Calculated properties

gaseous Mo(NtBu)2, name: bis(tert-butylimido)molybdenum by G0W0@ωB97X-D3(BJ)//ωB97X-D3(BJ) (remark: not checked against measurements; a ground state's spin is unsure) => binding energy of occupied level 1, counted from the highest, with levels of like energy grouped 6.5 eV, binding energy of occupied level 2, counted from the highest, with levels of like energy grouped 7.5 eV, binding energy of occupied level 3, counted from the highest, with levels of like energy grouped 8.8 eV, binding energy of occupied level 4, counted from the highest, with levels of like energy grouped 9.4 eV, binding energy of occupied level 5, counted from the highest, with levels of like energy grouped 9.5 eV, binding energy of occupied level 6, counted from the highest, with levels of like energy grouped 9.6 eV
atomic N adsorbed on Cu(100), with half a layer of Cl in fourfold hollows (c(2×2)), 0.99/nm² coverage by vdW-DF2 => shortest N-Cu bond length between adsorbate and surface 1.96 Å
diamond-cubic Ge (space group Fd-3m), S on Ge's site next to interstitial F, at the measured lattice, charge -1, atom: Ge with 1 F at 1.85 Å and 3 Ge at 2.42 to 2.47 Å, 1.8 Å from the defect by r²SCAN ΔSCF (remark: such values missed their lab check; one k-point can split like atoms by about 0.3 eV) => EB(Ge 2p) − EB(Ge 2p, perfect crystal) 0.32 eV, initial-state Ge 2p binding-energy shift with respect to the pristine crystal 0.14 eV, final-state contribution to the Ge 2p core-level shift relative to the perfect crystal 0.18 eV
RuCp2 adsorbed on β-Si3N4(10-10) with 4.5 NH2 and 4.5 NH per nm², molecular adsorption, coverage 0.76 nm⁻² by rev-vdW-DF2//r²SCAN+rVV10 (remark: not checked against measurements) => adsorption energy, defined as E(adsorbate/surface) − E(surface) − E(free adsorbate) -0.73 eV
anatase TiO₂, substitutional Mn impurity at the Ti site, total spin moment of 4 μB in the -1 charge state and 5 μB in the -2 charge state by HSE06 hybrid DFT (remark: the host also self-traps holes; such energies were too low in their lab check) => vertical emission energy for radiative capture of a hole by the defect in charge state -2 1.88 eV
bare CoSi2(111), ending in a Si-Co-Si trilayer, B atom (bonded to 3 H, and to Si and Co of the surface) of intact adsorbed BH3, coverage 0.91 per nm² by PBEsol ΔSCF on r²SCAN+rVV10 geometries (remark: its lab check passed, but had no case like this) => B 1s core-level binding energy (CLBE, Fermi-level reference, aligned to one measured peak) 187.54 eV
CuAl₂ (space group I4/mcm, tetragonal), substitutional vanadium impurity at the Al site by PBEsol on r²SCAN geometries (remark: not checked against measurements) => heat of solution of vanadium (references: bulk V and bulk Al) 0.80 eV
α-cristobalite SiO2(101) with 4.9 single silanols per nm², band of the bend of OH bonded to Si (mixed with the Si-O stretch of OH bonded to Si; motion of the slab's own bonds; the highest in wavenumber of 3 such; one mode per cell) at the reacting site after the step Ta-O-H* + HfCl4 → Ta-O-HfCl3* + HCl (earlier: TaCl5 binds at O-H and loses Cl as HCl, then H2O replaces the grafted group's Cl with OH, releasing HCl (four times)), 1.6 nm² cell by r²SCAN+rVV10 (remark: such values missed their lab check in r2SCAN+rVV10; the product may have lower forms) => harmonic normal-mode frequency 1014 cm⁻¹
beta-Ga₂O₃ (space group C2/m, monoclinic), substitutional Ca impurity at the Ga site next to a substitutional Zn impurity at the Ga site, charge -1, spin 1/2, on the Ga site with 4 O at a mean 1.84 Å and the Ga site with 6 O at a mean 2.00 Å, about C1 symmetry, nucleus: Ga with 4 O at 1.83 to 1.87 Å, 3.38 Å from the atom with the most spin by DD-PBE0 on HSE06 geometries (remark: the isotropic part lacks core polarization) => Fermi contact term for ⁶⁹Ga -15.7 MHz, axial hyperfine coupling constant b of ⁶⁹Ga (with A∥ = a + 2b) 0.40 MHz
hydroxylated bixbyite In2O3(111), with 3.4 bridging OH per nm², surface O atom (bonded to H and 3 In; 0.8 Å below the adsorbate-free surface's top heavy atom) beside reacted acetic acid (split into C2H3O2 (on In) and H (on O)), coverage 0.56 per nm² by r²SCAN ΔSCF on r²SCAN+rVV10 geometries (remark: other products may be lower) => EB(O 1s) (adsorbate-free surface E_vac = 0, calibrated to one experimental line) 536.58 eV, EB(O 1s) − EB(substrate O 1s) 2.71 eV, initial-state contribution to the substrate-referenced oxygen 1s binding-energy shift 1.70 eV, final-state (screening) contribution to the O 1s binding energy shift from the substrate line 1.01 eV
Cl on O's site in amorphous Ga-Zn oxide (Ga:Zn = 2:1), at an O site originally bonded to Ga at 1.87 Å, Ga at 1.90 Å, Ga at 1.94 Å by HSE06 hybrid DFT (remark: a learned potential made the glass; not checked against measurements; one site in one model) => Fermi level, counted upwards from the conduction band minimum, at which the ion takes two electrons and parts into a neutral O vacancy and a distant ion (charge +1) -0.15 eV
second intermediate in the aqueous cleavage of the Si-Si bond of SiH(OH)2-SiH3 (a cluster model of silicon) by F⁻ with NH4⁺, 3 further explicit waters, etchant at 1 mol/L, its parts already together, associative path; at this point: with the bond broken and a new group on the center by ωB97M-V/SMD//B3LYP-D4 => intrinsic atomic orbital (IAO) charge on the Si center 1.73 e, IAO atomic charge on the departing Si atom -0.26 e, Wiberg index of the Si–F bond just formed 0.61